Ba2CuZrSe5 [Cmc21]
functional: r²SCAN+rVV10
number of electrons in occupied 5p states per Ba atom: 6.0
DOS-weighted average of E − EF over occupied Ba 5p states: -12.42 eV
number of electrons in occupied 3d states per Cu atom: 9.6
DOS-weighted average of E − EF over occupied Cu 3d states: -2.30 eV
number of electrons in occupied 4d states per Zr atom: 2.6
number of electrons in occupied 4p states per Se atom: 5.0

V3WIr6 [P21/m]
functional: r2SCAN
number of electrons in occupied 3d states per V atom: 3.9
DOS-weighted average of E − EF over occupied V 3d states: -2.10 eV
number of electrons in occupied 5d states per W atom: 5.0
DOS-weighted average of E − EF over occupied W 5d states: -3.02 eV
number of electrons in occupied 5d states per Ir atom: 7.9
DOS-weighted average of E − EF over occupied Ir 5d states: -3.60 eV

Hf3Cu4Si4 [Immm]
functional: r2SCAN
number of electrons in occupied 5d states per Hf atom: 3.3
DOS-weighted average of E − EF over occupied Hf 5d states: -3.18 eV
number of electrons in occupied 3d states per Cu atom: 9.7
DOS-weighted average of E − EF over occupied Cu 3d states: -4.43 eV
number of electrons in occupied 3p states per Si atom: 3.2
DOS-weighted average of E − EF over occupied Si 3p states: -4.28 eV

La2Cu4Ge3As [P4mm]
functional: r2SCAN
number of electrons in occupied 5d states per La atom: 2.3
DOS-weighted average of E − EF over occupied La 5d states: -2.98 eV
number of electrons in occupied 4f states per La atom: 0.2
DOS-weighted average of E − EF over occupied La 4f states: -2.00 eV
number of electrons in occupied 3d states per Cu atom: 9.7
DOS-weighted average of E − EF over occupied Cu 3d states: -3.53 eV

HfTi4Sn [P6/mmm]
functional: r2SCAN
number of electrons in occupied 5d states per Hf atom: 3.2
DOS-weighted average of E − EF over occupied Hf 5d states: -1.58 eV
number of electrons in occupied 3d states per Ti atom: 3.0
DOS-weighted average of E − EF over occupied Ti 3d states: -1.13 eV
number of electrons in occupied 5s states per Sn atom: 1.3
DOS-weighted average of E − EF over occupied Sn 5s states: -8.20 eV

BaTiNiP2 [I-4m2]
functional: r2SCAN
number of electrons in occupied 3p states per P atom: 4.2
band center ε_3p − E_VBM of occupied P states: -3.48 eV

CaGaGe [C2/m]
functional: r2SCAN
number of electrons in occupied 4p states per Ge atom: 3.3
DOS-weighted average of E − EF over occupied Ge 4p states: -2.93 eV

Ca3AuSn2 [P4/mmm]
functional: r2SCAN
number of electrons in occupied 5d states per Au atom: 9.8
DOS-weighted average of E − EF over occupied Au 5d states: -4.69 eV
number of electrons in occupied 5s states per Sn atom: 1.7
DOS-weighted average of E − EF over occupied Sn 5s states: -7.10 eV
number of electrons in occupied 5p states per Sn atom: 3.5
DOS-weighted average of E − EF over occupied Sn 5p states: -1.94 eV